DFT results

Task: estimate the rev-vdW-DF2 result for an ordered monolayer of the phosphonic acid C6H7O3P (R-PO(OH)2 → RPO3* + H2, R = phenyl) on clean (110) facet of RuAl (3.99 molecules/nm², 2 per cell) (remark: r2SCAN+rVV10's magnetism here may be an artefact).
Answer: avg. no. of bonds to substrate 4 per molecule, mean bond length between adsorbate O and surface Al 1.86 Å and mean bond length between adsorbate O and surface Ru 2.31 Å